Computed values

Formula & Case & Functional & Remark & Result \\
\hline
uncovered cubic TaN(100) in a distorted form & reaction SiMe2(NMe2)2 → C6H17N2Si* + H* (by C-H scission, with the H going to the surface's N; SiMe2(NMe2)2 = bis(dimethylamino)dimethylsilane), surface cell area 1.54 nm² & r²SCAN+rVV10 & a structure isn't fully relaxed; the ideal slab's distortion is peculiar to this cell & Bader charge of the reacting Ta atom at the transition state 1.70 e; Bader charge of the reacting N atom at the transition state -1.72 e; Bader charge of the reacting C atom at the transition state -1.14 e; Bader charge of the reacting H atom at the transition state 0.32 e \\
clean (110) facet of Ta & reaction HfCl4 → HfCl3* + Cl* at a full inhibitor layer of aniline (bound by aniline → C6H6N* + ½ H2; 2.4 per nm²), less one molecule per cell,, surface cell area 1.23 nm² & r²SCAN+rVV10 & - & Bader charge of the reacting Ta atom at the transition state 0.22 e; Bader charge of the reacting Hf atom at the transition state 1.63 e; Bader charge of the reacting Cl atom at the transition state -0.71 e \\